Calculated properties

Task: estimate the SevenNet-l3i5 (machine-learned potential) result for PbGe2SiO8 [No. 47].
Answer: volume 10.5 Å³ per atom

Task: estimate the DFT-LDA result for ordered In0.5Ga0.5P0.5Sb0.5 [No. 156] (under biaxial strain of +2.4% in the (0001) plane, other dimensions fixed).
Answer: energy relative to the unstrained cell 13.76 meV/atom and mean in-plane stress, positive in tension 3.305 GPa

Task: estimate the r²SCAN result for ordered Mg0.375Zn0.625Te [No. 6].
Answer: hole mass (harmonic mean over directions) 0.369 m_e

Task: estimate the GW (G₀W₀@PBE) result for ordered KTa0.5Nb0.5O3 [No. 123].
Answer: calculated smallest direct gap 3.068 eV